Computed values

TiPt₈ in I4/mmm, (100) facet, 4.1 Å film
functional: r²SCAN
⟨dNN⟩: 2.649 angstrom
z_max − z_min of the slab's atomic positions: 2.677 angstrom
minimum distance between any two atoms: 2.552 angstrom